Br at the Σ3 (112)[1-10] symmetric tilt grain boundary in bcc Mo, one solute atom per 0.73 nm² by r2SCAN meta-GGA (remark: not checked against measurements) => free surface segregation energy E_seg (bulk Mo substitutional reference, as-cleaved solute site, exothermic negative) -5.61 eV